When rhombohedral HgCd3Se2Te2 (R3m, rhombohedral) is calculated with MACE-MPA-0 (machine-learned potential), the elastic stiffness c44 is 11.00 GPa, the polycrystalline Poisson's ratio ν (Hill average) is 0.338, the polycrystalline longitudinal sound velocity is 3.024 km/s, the isotropic aggregate V_S is 1.495 km/s and the θ_D^el is 154.9 K. When trigonal Fe5Pb (P-3m1, trigonal) is calculated with PET-OMat-S (machine-learned potential), the elastic stiffness c44 is 47.50 GPa, the polycrystalline Poisson's ratio ν (Hill average) is 0.331, the polycrystalline longitudinal sound velocity is 4.096 km/s, the isotropic aggregate V_S is 2.057 km/s and the θ_D^el is 287.1 K. We ran MACE-MPA-0 (machine-learned potential) on rhombohedral Ag4Al (R-3m, rhombohedral) (in the unit cell of Ag4Sn) and found that its elastic stiffness c44 is 12.82 GPa, its polycrystalline Poisson's ratio ν (Hill average) is 0.336, its polycrystalline longitudinal sound velocity is 2.691 km/s, its isotropic aggregate V_S is 1.336 km/s and its θ_D^el is 164.7 K. When tetragonal Cr2FePt9 (P4/mmm, tetragonal) is calculated with PET-OMat-S (machine-learned potential), the elastic stiffness c44 is 109.1 GPa, the polycrystalline Poisson's ratio ν (Hill average) is 0.301, the polycrystalline longitudinal sound velocity is 4.073 km/s, the isotropic aggregate V_S is 2.175 km/s and the θ_D^el is 293.7 K. We ran SevenNet-0 (machine-learned potential) on hexagonal Hf2CSb (P63/mmc, hexagonal) and found that its elastic stiffness c44 is 60.68 GPa, its polycrystalline Poisson's ratio ν (Hill average) is 0.303, its polycrystalline longitudinal sound velocity is 4.110 km/s, its isotropic aggregate V_S is 2.185 km/s and its θ_D^el is 280.1 K. We ran MACE-MPA-0 (machine-learned potential) on MoRu2Ni (P4/mmm) and found that its elastic stiffness c44 is 152.4 GPa, its polycrystalline Poisson's ratio ν (Hill average) is 0.307, its polycrystalline longitudinal sound velocity is 6.465 km/s, its isotropic aggregate V_S is 3.414 km/s and its θ_D^el is 477.2 K. We ran PBEsol on trigonal Sr3Li2Zn2Sb4 (P-3m1, trigonal) and found that its elastic stiffness c44 is 8.13 GPa, its polycrystalline Poisson's ratio ν (Hill average) is 0.317, its polycrystalline longitudinal sound velocity is 3.534 km/s, its isotropic aggregate V_S is 1.831 km/s and its θ_D^el is 203.8 K. We ran PET-OMat-S (machine-learned potential) on tetragonal In4Ga3AlAs8 (P-4m2, tetragonal) and found that its elastic stiffness c44 is 38.22 GPa, its polycrystalline Poisson's ratio ν (Hill average) is 0.265, its calculated Vickers hardness (empirical relation) is 4.449 GPa, its polycrystalline longitudinal sound velocity is 4.271 km/s, its isotropic aggregate V_S is 2.415 km/s and its θ_D^el is 267.9 K. When rhombohedral HfTa2SiC3 (R3m, rhombohedral) is calculated with SevenNet-l3i5 (machine-learned potential), the elastic stiffness c44 is 47.92 GPa, the polycrystalline Poisson's ratio ν (Hill average) is 0.335, the polycrystalline longitudinal sound velocity is 5.169 km/s, the isotropic aggregate V_S is 2.578 km/s and the θ_D^el is 374.6 K. We ran PET-MAD-S 1.6 (machine-learned potential) on rhombohedral HgZn6Se7 (R3m, rhombohedral) and found that its elastic stiffness c44 is 23.05 GPa, its polycrystalline Poisson's ratio ν (Hill average) is 0.305, its polycrystalline longitudinal sound velocity is 4.014 km/s, its isotropic aggregate V_S is 2.127 km/s and its θ_D^el is 246.7 K. When cubic MgTiFe4 (F-43m, cubic) is calculated with r2SCAN+rVV10 (remark: doubtful), the elastic stiffness c44 is 84.31 GPa, the largest local magnetic moment (spin contribution) is 2.487 Bohr magnetons, the orbital moment m_orb of the most strongly magnetic element is 0.047 Bohr magnetons, the polycrystalline Poisson's ratio ν (Hill average) is 0.246, the polycrystalline longitudinal sound velocity is 5.667 km/s and the isotropic aggregate V_S is 3.288 km/s. When trigonal SrPbTeO6 (P312, trigonal) is calculated with MACE-MPA-0 (machine-learned potential), the elastic stiffness c44 is 31.20 GPa, the polycrystalline Poisson's ratio ν (Hill average) is 0.294, the polycrystalline longitudinal sound velocity is 4.656 km/s, the isotropic aggregate V_S is 2.515 km/s and the θ_D^el is 331.5 K. When tetragonal Cs2CdF4 (I4/mmm, tetragonal) (in the unit cell of Cs2MnF4) is calculated with r2SCAN, the elastic stiffness c44 is 6.13 GPa, the polycrystalline Poisson's ratio ν (Hill average) is 0.376, the polycrystalline longitudinal sound velocity is 3.820 km/s, the isotropic aggregate V_S is 1.705 km/s and the θ_D^el is 212.2 K. We ran PBEsol on cubic TiCo4Pt (F-43m, cubic) and found that its elastic stiffness c44 is 93.56 GPa, its largest local magnetic moment (spin contribution) is 1.476 Bohr magnetons, its polycrystalline Poisson's ratio ν (Hill average) is 0.328, its polycrystalline longitudinal sound velocity is 5.593 km/s, its isotropic aggregate V_S is 2.832 km/s and its θ_D^el is 413.8 K. We ran MACE-MPA-0 (machine-learned potential) on tetragonal ZrPd5Ga (P4/mmm, tetragonal) and found that its elastic stiffness c44 is 60.61 GPa, its polycrystalline Poisson's ratio ν (Hill average) is 0.334, its polycrystalline longitudinal sound velocity is 4.709 km/s, its isotropic aggregate V_S is 2.352 km/s and its θ_D^el is 308.0 K. We ran WC on cubic TaGe (Fm-3m, cubic) and found that its elastic stiffness c44 is 27.82 GPa, its polycrystalline Poisson's ratio ν (Hill average) is 0.326, its polycrystalline longitudinal sound velocity is 4.595 km/s, its isotropic aggregate V_S is 2.335 km/s and its θ_D^el is 298.9 K. When cubic silver tantalate (Pm-3m, cubic) (in the unit cell of KTaO3) is calculated with HSE06, the elastic stiffness c44 is 72.94 GPa, the polycrystalline Poisson's ratio ν (Hill average) is 0.288, the polycrystalline longitudinal sound velocity is 6.220 km/s, the isotropic aggregate V_S is 3.391 km/s and the θ_D^el is 482.8 K. When Ti2CrIr2NiGa2 (P-4m2) is calculated with PBEsol, the elastic stiffness c44 is 122.0 GPa, the polycrystalline Poisson's ratio ν (Hill average) is 0.346, the polycrystalline longitudinal sound velocity is 5.258 km/s, the isotropic aggregate V_S is 2.554 km/s and the θ_D^el is 359.4 K. We ran PET-MAD-S 1.6 (machine-learned potential) on AgIn3Sb2Te2 (P-4m2) and found that its elastic stiffness c44 is 18.04 GPa, its polycrystalline Poisson's ratio ν (Hill average) is 0.343, its polycrystalline longitudinal sound velocity is 3.293 km/s, its isotropic aggregate V_S is 1.608 km/s and its θ_D^el is 165.2 K. When Mg4IrCu3 (P4/mmm) is calculated with SevenNet-0 (machine-learned potential), the elastic stiffness c44 is 44.48 GPa, the polycrystalline Poisson's ratio ν (Hill average) is 0.385, the polycrystalline longitudinal sound velocity is 4.229 km/s, the isotropic aggregate V_S is 1.826 km/s and the θ_D^el is 246.7 K. We ran SevenNet-l3i5 (machine-learned potential) on rhombohedral Mg2YPO6 (R3, rhombohedral) and found that its elastic stiffness c44 is 75.81 GPa, its polycrystalline Poisson's ratio ν (Hill average) is 0.298, its polycrystalline longitudinal sound velocity is 7.926 km/s, its isotropic aggregate V_S is 4.255 km/s and its θ_D^el is 643.9 K. We ran SG4 on rhombohedral B2PSb (R3m, rhombohedral) and found that its elastic stiffness c44 is 93.57 GPa, its polycrystalline Poisson's ratio ν (Hill average) is 0.196, its calculated Vickers hardness (empirical relation) is 15.18 GPa, its polycrystalline longitudinal sound velocity is 7.306 km/s, its isotropic aggregate V_S is 4.494 km/s and its θ_D^el is 604.9 K. We ran MACE-MPA-0 (machine-learned potential) on trigonal Pt4Cu3AgSb8 (P-3m1, trigonal) and found that its elastic stiffness c44 is 21.90 GPa, its polycrystalline Poisson's ratio ν (Hill average) is 0.360, its polycrystalline longitudinal sound velocity is 3.478 km/s, its isotropic aggregate V_S is 1.628 km/s and its θ_D^el is 196.4 K. When trigonal Ta2VSiC4 (P3m1, trigonal) is calculated with PET-OMAD-S (machine-learned potential), the elastic stiffness c44 is 55.01 GPa, the polycrystalline Poisson's ratio ν (Hill average) is 0.338, the polycrystalline longitudinal sound velocity is 6.174 km/s, the isotropic aggregate V_S is 3.053 km/s and the θ_D^el is 440.7 K.